Calculated properties

When YCoIr4 (space group Cmmm, No. 65) (pressurized to 2.5 GPa) is calculated with r²SCAN+rVV10, the calculated band gap is 0.00 eV.
We ran SevenNet-l3i5+D3(BJ) (machine-learned potential) on Sr2PdH4 (space group I4/mmm, No. 139) and found that its lowest optical phonon at the zone centre (negative if imaginary) is 80.48 cm⁻¹.